Simulation summary

| Crystal | Symmetry | Functional | D(E_F) with spin-orbit interaction [per eV per atom] |
|---|---|---|---|
| La6Au5Sn | Cmmm | r2SCAN | 0.68 |